Calculated properties

formula; symmetry; theory; formation energy per atom [eV/atom]
HfTiSi4; F222; optB88-vdW; -0.4